Simulation summary

TaNbP2 (space group C2, #5) / PBE / formation energy: -1.01 eV per atom
CdSnO3 (cadmium metastannate) (space group Cm, #8) / MACE-MPA-0 (machine-learned potential) / formation energy: -1.55 eV per atom